DFT results

## α-Al2O3 [R-3c], interstitial Ta, charge +2, spin 1/2, about Ci symmetry, nucleus: Al with 6 O at 1.80 to 2.00 Å, 2.91 Å from the atom with the most spin, mean of 2 alike
HSE06 results
remark: this charge is never the stable one; the isotropic part lacks core polarization
smallest-magnitude principal value of the ²⁷Al hyperfine tensor: 11.3 MHz
²⁷Al principal hyperfine constant A_ii (middle in magnitude): 11.7 MHz
largest-magnitude principal component of A(²⁷Al): 13.6 MHz

## wurtzite aluminium nitride, Ti_Al–Zr_Al pair, charge -1, spin 1/2, about Cs symmetry, nucleus: Al with 4 N at 1.84 to 1.90 Å, 3.27 Å from the atom with the most spin, mean of 2 alike
HSE06 results
remark: the ground state is unsure; the isotropic part lacks core polarization
smallest-magnitude principal value of the ²⁷Al hyperfine tensor: 14.9 MHz
²⁷Al principal hyperfine constant A_ii (middle in magnitude): 15.4 MHz
largest-magnitude principal component of A(²⁷Al): 18.2 MHz